Sc$_{4}$SbTe$_{4}$ in C2/m, (31$\bar{2}$) facet
functional: r²SCAN+rVV10
surface formation energy: 0.55 J/m2

Al$_{2}$SiO$_{5}$ in I4$_{1}$/amd, (001) facet
functional: DFT (r2SCAN)
remark: may be polar
surface formation energy: 3.85 J/m2

Sc$_{2}$BiSe in P$\bar{6}$m2, (10$\bar{1}$1) facet
functional: r²SCAN+rVV10
surface formation energy: 1.03 J/m2

orthorhombic perovskite calcium titanate, (100) facet
functional: DFT (r2SCAN)
surface formation energy: 1.15 J/m2

Hf$_{2}$Te in C2/m, (001) facet
functional: r²SCAN+rVV10
surface formation energy: 0.85 J/m2

CoAl$_{6}$ in Cmcm, (112) facet, without spin polarization
functional: DFT (PBEsol)
remark: perhaps lowered by a distortion
surface formation energy: 1.08 J/m2

LiCd2InTe4 in I-42m, (110) surface
functional: r²SCAN+rVV10
surface formation energy: 0.40 J/m2

InAsF$_{6}$ in R$\bar{3}$, (10$\bar{1}$1) facet
functional: r²SCAN+rVV10
remark: perhaps lowered by a distortion
surface formation energy: 0.69 J/m2